silver bismuth chloride (AgBiCl$_{4}$), nanosheet, uniaxially strained by +4% along a shortest lattice vector by DFT (PBEsol) (remark: doubtful) → harmonic mean of the directional hole effective masses 1.341 m_e
orthorhombic magnesium zirconium titanium oxide (Mg$_{2}$ZrTiO$_{6}$) (Amm2, #38) by RPBE (remark: doubtful) → harmonic mean of the directional hole effective masses 1.562 m_e
orthorhombic Sn$_{2}$SiGeO$_{8}$ (Pmmm, #47), ε$_{biax}$ = -0.5% in the (001) plane by AM05 → harmonic mean of the directional hole effective masses 1.806 m_e, E(ε) − E(0) 0.953 meV per atom, average in-plane stress (tensile positive) -2.882 GPa
monoclinic vanadium oxide (V$_{2}$O$_{5}$) (C2/m, #12), in the Nb$_{2}$O$_{5}$ lattice by DFT (PBEsol) → harmonic mean of the directional hole effective masses 2.034 m_e
monoclinic hafnium zirconium iodide (HfZrI$_{8}$) (P2, #3) by PBE+D3(BJ) → harmonic mean of the directional hole effective masses 0.626 m_e, Hill shear modulus 7.11 GPa, polycrystalline Young's modulus (Hill) 17.65 GPa, VRH Poisson's ratio 0.242
orthorhombic tungsten molybdenum selenide (WMo$_{3}$Se$_{8}$) (Imm2, #44) by optB88-vdW → harmonic mean of the directional hole effective masses 0.865 m_e
orthorhombic hafnium zirconium titanium oxide (HfZrTi$_{2}$O$_{8}$) (C222, #21), ε$_{biax}$ = +1% in the (100) plane by GLLB-SC (remark: doubtful) → harmonic mean of the directional hole effective masses 3.805 m_e
YGa3Al2N6 (Cm) by DFT (r2SCAN) → harmonic mean of the directional hole effective masses 1.162 m_e
rutile MnF$_{2}$ (P4$_{2}$/mnm, #136) by DFT (PBE) (remark: doubtful) → harmonic mean of the directional hole effective masses 3.243 m_e
LaLuAl2O6 (P4/mmm) by DFT (PBE) (remark: doubtful) → harmonic mean of the directional hole effective masses 0.889 m_e
Sn$_{3}$Ge$_{5}$S$_{4}$Se$_{4}$, nanosheet by GLLB-SC → harmonic mean of the directional hole effective masses 0.208 m_e
In2GaAlO6 (Cm) by DFT (PBEsol) (remark: doubtful: two programs disagree under PBEsol) → harmonic mean of the directional hole effective masses 2.619 m_e
indium sulfide (InS), nanosheet, ε$_{yy}$ = +1.5%, other strain components zero, y in-plane and ⊥ shortest lattice vector by PBE+SOC (remark: doubtful) → harmonic mean of the directional hole effective masses 3.032 m_e
InGa2Al2P5 (Imm2), -3.6% biaxial strain in the (010) plane, other dimensions held by revTPSS → harmonic mean of the directional hole effective masses 0.289 m_e
CdMg2ZnS3Se (Cm), +2.4% biaxial strain in the (001) plane by GLLB-SC → harmonic mean of the directional hole effective masses 0.611 m_e
ScIn2B3N6 (P31m) by DFT (LDA) → harmonic mean of the directional hole effective masses 1.537 m_e
monoclinic Al$_{2}$Ga$_{4}$P$_{5}$Sb (Cm, #8), ε$_{biax}$ = -0.8% in the (010) plane by vdW-DF-C09 → harmonic mean of the directional hole effective masses 0.207 m_e
Li2VBiO6 (R3), on the lattice of Li2NbBiO6 by r²SCAN+rVV10 → harmonic mean of the directional hole effective masses 2.321 m_e
Ga3AlN4 (Pm) by RPBE → harmonic mean of the directional hole effective masses 0.582 m_e
Rb2CaH2Cl2 (P4/mmm) by r²SCAN+D3(BJ) (remark: doubtful) → harmonic mean of the directional hole effective masses 2.177 m_e
matlockite-type SrFCl, uniaxial strain ∥ [100]: +1.5% by DFT (r2SCAN) (remark: doubtful) → harmonic mean of the directional hole effective masses 1.622 m_e
LaPO4 (Cmcm) by DFT (PBE) → harmonic mean of the directional hole effective masses 1.931 m_e
rhombohedral Bi$_{2}$ScSbTe$_{6}$ (R3m, #160) by DFT (LDA) → harmonic mean of the directional hole effective masses 0.118 m_e
orthorhombic LuSbO$_{4}$ (P2$_{1}$2$_{1}$2, #18) by DFT (PBE) → harmonic mean of the directional hole effective masses 1.666 m_e, Hill shear modulus 60.80 GPa, polycrystalline Young's modulus (Hill) 160.7 GPa, VRH Poisson's ratio 0.321, polycrystalline longitudinal sound velocity 5.463 km/s
hexagonal barium tin sulfide (BaSnS$_{3}$) (P6$_{3}$/mmc, #194) by DFT (PBEsol) (remark: doubtful: the gap is so narrow that the bands may be inverted) → harmonic mean of the directional hole effective masses 0.557 m_e
monoclinic strontium aluminum hafnium oxide (SrAl$_{6}$HfO$_{12}$) (C2, #5), ε$_{biax}$ = +0.75% in the (001) plane by DFT (PBE) → harmonic mean of the directional hole effective masses 3.284 m_e, E(ε) − E(0) 0.279 meV per atom, average in-plane stress (tensile positive) 0.780 GPa
defect chalcopyrite Ga$_{2}$CdSe$_{4}$ by DFT (r2SCAN) → harmonic mean of the directional hole effective masses 0.390 m_e
rhombohedral Na$_{3}$H$_{6}$NbO$_{7}$ (R3, #146), in the Na$_{3}$H$_{6}$VO$_{7}$ lattice by DFT (PBE) (remark: doubtful) → harmonic mean of the directional hole effective masses 7.369 m_e
hexagonal Pb$_{3}$Si$_{3}$N$_{8}$ (P-6, #174) by LAK (remark: doubtful) → harmonic mean of the directional hole effective masses 1.534 m_e
trigonal AlGaB$_{2}$N$_{4}$ (P3m1, #156) by DFT (PBEsol) → harmonic mean of the directional hole effective masses 1.097 m_e
rhombohedral lead bismuth zirconium oxide (PbBi$_{2}$ZrO$_{6}$) (R32, #155), under 6 GPa by mBJ → harmonic mean of the directional hole effective masses 0.710 m_e
tetragonal zirconium tungsten oxide (ZrWO$_{5}$) (I4mm, #107) by RPBE (remark: doubtful) → harmonic mean of the directional hole effective masses 1.640 m_e